MgO (Fm-3m, no. 225), vacancy–lithium complex (V_O–Li_Mg), charge 0, spin 1/2, about C4v symmetry, nucleus: Mg with 5 O at 2.03 to 2.09 Å, with the most spin by r2SCAN on HSE06 geometries -> ²⁵Mg NQCC 4.74 MHz, integrated spin magnetization in the atom's Voronoi volume 0.151 electrons
4H-SiC (P6_3mc, no. 186), magnesium–boron complex (Mg_Si–B_C), 4H polytype, charge -2, spin 1/2, on the quasi-cubic site of C and the quasi-cubic site of Si, about C3v symmetry, nucleus: Mg with 3 C at 2.07 Å and 1 B at 2.21 Å, part of the defect, 2.21 Å from the atom with the most spin by r2SCAN on HSE06 geometries -> ²⁵Mg NQCC 15.5 MHz, integrated spin magnetization in the atom's Voronoi volume 0.109 electrons